rhodium aluminide (RhAl) (No. 221), vacancy-mediated migration of Mn, replacing rhodium, with a rhodium-site vacancy as its partner
functional: optB86b-vdW on r2SCAN geometries
remark: not checked against measurements
binding energy of the solute–vacancy pair (positive values mean binding): -0.10 eV

V2AlC (P63/mmc), Sb migration by the vacancy mechanism, on Al's site, paired with a vacancy of Al
functional: DFT-r2SCAN
remark: not checked against measurements
binding energy of the solute–vacancy pair (positive values mean binding): 0.59 eV

dipalladium silicide (Pd2Si) (No. 189), vacancy-mediated migration of Bi, replacing palladium, with a palladium-site vacancy as its partner
functional: optB86b-vdW on r2SCAN geometries
remark: not checked against measurements; the host rearranges differently round the pair and the lone vacancy
binding energy of the solute–vacancy pair (positive values mean binding): 0.51 eV

zirconium disilicide (ZrSi2) (No. 63), vacancy-mediated migration of Al, replacing Si, paired with a vacancy on the Si sublattice, axis lengths c < a < b
functional: PBEsol on r2SCAN geometries
remark: not checked against measurements
binding energy of the solute–vacancy pair (positive values mean binding): -0.08 eV

Ru2Al3 (No. 139), vacancy-mediated migration of Bi, replacing aluminum, with an aluminum-site vacancy as its partner
functional: PBEsol on r2SCAN geometries
remark: not checked against measurements
binding energy of the solute–vacancy pair (positive values mean binding): 0.83 eV

titanium diboride (TiB2) (No. 191), vacancy-mediated migration of Ge, replacing titanium, with a titanium-site vacancy as its partner
functional: optB86b-vdW on r2SCAN geometries
remark: not checked against measurements; may not be converged with the cell's size
binding energy of the solute–vacancy pair (positive values mean binding): 0.66 eV

Ni2Al3 (P-3m1), Ag migration by the vacancy mechanism, on Ni's site, paired with a vacancy of Ni
functional: RPBE on r2SCAN geometries
remark: not checked against measurements
binding energy of the solute–vacancy pair (positive values mean binding): 0.12 eV

Mo3Al (No. 223), vacancy-mediated migration of W, replacing molybdenum, with a molybdenum-site vacancy as its partner
functional: optB86b-vdW on r2SCAN geometries
remark: not checked against measurements
binding energy of the solute–vacancy pair (positive values mean binding): 0.01 eV

TiSi (Pnma), Os migration by the vacancy mechanism, on Ti's site, paired with a vacancy of Ti, axes b < c < a
functional: optB86b-vdW on r2SCAN geometries
remark: not checked against measurements
binding energy of the solute–vacancy pair (positive values mean binding): 0.52 eV

niobium(III) nitride (NbN) (No. 187), vacancy-mediated migration of Zr, replacing niobium, with a niobium-site vacancy as its partner
functional: DFT-r2SCAN
remark: not checked against measurements
binding energy of the solute–vacancy pair (positive values mean binding): 0.42 eV

TiAlN2 (No. 141), vacancy-mediated migration of Os, ordered alloy, substitutional on the N site, paired with a N vacancy
functional: PBEsol on r2SCAN geometries
remark: not checked against measurements
binding energy of the solute–vacancy pair (positive values mean binding): 1.20 eV

titanium(III) nitride (TiN) (No. 225), vacancy-mediated migration of Cd, replacing titanium, with a titanium-site vacancy as its partner
functional: optB86b-vdW on r2SCAN geometries
remark: not checked against measurements
binding energy of the solute–vacancy pair (positive values mean binding): 0.03 eV

HfN (Fm-3m), La migration by the vacancy mechanism, on Hf's site, paired with a vacancy of Hf
functional: DFT-r2SCAN
remark: not checked against measurements
binding energy of the solute–vacancy pair (positive values mean binding): 0.04 eV

molybdenum monocarbide (MoC) (No. 187), vacancy-mediated migration of Fe, replacing molybdenum, with a molybdenum-site vacancy as its partner
functional: RPBE on r2SCAN geometries
remark: not checked against measurements
binding energy of the solute–vacancy pair (positive values mean binding): 0.12 eV

OsAl (No. 221), vacancy-mediated migration of Zn, replacing aluminum, with an aluminum-site vacancy as its partner
functional: RPBE on r2SCAN geometries
remark: not checked against measurements; in the lowest pair an atom of Os has filled the Al vacancy and left its own site empty
binding energy of the solute–vacancy pair (positive values mean binding): 0.27 eV

titanium disilicide (TiSi2) (No. 63), vacancy-mediated migration of Zn, Si-site substitution plus Si vacancy, a < c < b cell convention
functional: RPBE on r2SCAN geometries
remark: not checked against measurements
binding energy of the solute–vacancy pair (positive values mean binding): -0.12 eV

rhodium monosilicide (RhSi) (No. 62), vacancy-mediated migration of Sc, substitutional on the Rh site, paired with a Rh vacancy, b < a < c setting
functional: DFT-r2SCAN
remark: not checked against measurements
binding energy of the solute–vacancy pair (positive values mean binding): 0.48 eV

iridium monosilicide (IrSi) (No. 62), vacancy-mediated migration of Al, substitutional on the Si site, paired with a Si vacancy, b < a < c setting
functional: DFT-r2SCAN
remark: not checked against measurements
binding energy of the solute–vacancy pair (positive values mean binding): 0.10 eV

ruthenium monoaluminide (RuAl) (No. 221), vacancy-mediated migration of Mo, starting from Mo_Ru + V_Ru, lowest-energy pair with Mo moved to the Al site
functional: PBEsol on r2SCAN geometries
remark: not checked against measurements; the host rearranges differently round the pair and the lone vacancy
binding energy of the solute–vacancy pair (positive values mean binding): 0.42 eV

tantalum diboride (TaB2) (No. 191), vacancy-mediated migration of Re, replacing tantalum, with a tantalum-site vacancy as its partner
functional: RPBE on r2SCAN geometries
remark: not checked against measurements
binding energy of the solute–vacancy pair (positive values mean binding): 0.03 eV

niobium diboride (NbB2) (No. 191), vacancy-mediated migration of Os, replacing niobium, with a niobium-site vacancy as its partner
functional: optB86b-vdW on r2SCAN geometries
remark: not checked against measurements
binding energy of the solute–vacancy pair (positive values mean binding): 0.06 eV

IrO2 (P42/mnm), Ta migration by the vacancy mechanism, on Ir's site, paired with a vacancy of Ir
functional: RPBE on r2SCAN geometries
remark: not checked against measurements
binding energy of the solute–vacancy pair (positive values mean binding): 1.04 eV

gold dialuminide (AuAl2) (No. 225), vacancy-mediated migration of Ti, replacing aluminum, with an aluminum-site vacancy as its partner
functional: optB86b-vdW on r2SCAN geometries
remark: not checked against measurements
binding energy of the solute–vacancy pair (positive values mean binding): 0.04 eV

Ti2N (P42/mnm), Ga migration by the vacancy mechanism, on Ti's site, paired with a vacancy of Ti
functional: RPBE on r2SCAN geometries
remark: not checked against measurements; the host rearranges differently round the pair and the lone vacancy
binding energy of the solute–vacancy pair (positive values mean binding): 0.43 eV